Computed values

| crystal | symmetry | case | method | remark | result |
|---|---|---|---|---|---|
| Sr2MgSb2 | Cmc21 | -2.4% uniaxial strain along [001], other dimensions held | DFT-r2SCAN | - | minimum optical phonon frequency ω<sub>min</sub> at the Γ point (imaginary modes negative) 62.08 cm⁻¹ |
| calcium gold arsenide (CaAuAs) | P-6m2 | uniaxial strain ∥ [1-100]: +1.5% | DFT-HSE06 | without LO-TO splitting | top zone-centre optical mode 178 cm⁻¹ |
| Cu2VTe4 | P-42m | - | rev-vdW-DF2 | - | V/N 28.7 Å³/atom |
| intermetallic WPd<sub>2</sub>Ag | P4/mmm | - | EAM (force field) | - | second-order elastic constant C<sub>44</sub> 49.07 GPa; isotropic Poisson ratio (VRH) 0.381; longitudinal sound speed in the polycrystalline material 3.663 km/s; polycrystalline shear wave velocity 1.607 km/s; Debye temperature from elastic wave velocities 212.6 K |